Computed values

Q: What does r²SCAN give for Ni on Ti's site next to a vacancy of Ti in C54 TiSi2 (Fddd) (in the lowest form on its migration path) (remark: not checked against measurements)?
A: The relaxation volume ΔV_rel is -9.8 Å^3.

Task: estimate the r2SCAN-D4/SMD//B3LYP-D4 result for Ge–Ge bond scission by HF2⁻ in water for the germanium model cluster Ge(OH)3–GeH3 (3 additional explicit water molecules, 1 M etchant, associative mechanism) (remark: this method missed its lab check; ωB97M-V's barriers for Ge and SiGe are far above those from measured etch rates).
Answer: effective activation Gibbs energy at 25 °C (maximum rise above the lowest preceding minimum, reactants included) 124.9 kJ/mol and log₁₀(k_TST/s⁻¹) per bond (25 °C, [etchant] = 1 M) -9.1